Simulation summary

BaEu₄Na (P4/mmm, no. 123)
functional: PBEsol
net magnetic moment μ: 5.16 Bohr magnetons per atom

BaMgTe2 (Cmcm)
functional: HSE06
calculated E_gap: 2.11 eV